corundum-type gallia, +2.4% biaxial strain parallel to (0001), zero out-of-plane strain; GGA-PBEsol; strain energy per atom 18.42 meV atom⁻¹; direction-averaged in-plane stress σip (positive for tension) 12.00 GPa
rhombohedral Ru4Ge3Sn (R3, rhombohedral), biaxially strained by +2.4% in the (0001) plane; GGA-PBE; strain energy per atom 16.78 meV atom⁻¹; direction-averaged in-plane stress σip (positive for tension) 6.952 GPa
HfTiN2 (P4/mmm), +1.5% biaxial strain in the (001) plane; GGA-PBEsol (remark: doubtful); strain energy per atom 8.787 meV atom⁻¹
BiNbTe4 (Imma), +1% biaxial strain in the (010) plane, other dimensions held; GGA-PBEsol; strain energy per atom 1.138 meV atom⁻¹; direction-averaged in-plane stress σip (positive for tension) 0.620 GPa
tetragonal Zn4GeSiO8 (I-4, tetragonal), uniaxial [001] strain of -0.75%; GGA-PBEsol; strain energy per atom 0.203 meV atom⁻¹; applied uniaxial stress (σ > 0 for tension) -0.533 GPa
SnGeS2TeSe, free-standing 2D crystal, uniaxially strained in-plane by +1%, normal to a shortest lattice vector; GGA-PBE; strain energy per atom 0.713 meV atom⁻¹; uniaxial membrane stress (negative in compression) 0.548 N/m
monoclinic LaTa3O9 (C2/m, monoclinic), +2% [010] uniaxial strain, lateral dimensions fixed; SevenNet-0 (machine-learned potential); strain energy per atom 5.098 meV atom⁻¹; applied uniaxial stress (σ > 0 for tension) 5.572 GPa
orthorhombic Al3P2As (Imm2, orthorhombic), biaxially strained by +2.4% in the (001) plane; PET-MAD-S 1.6 (machine-learned potential); strain energy per atom 8.557 meV atom⁻¹; direction-averaged in-plane stress σip (positive for tension) 2.629 GPa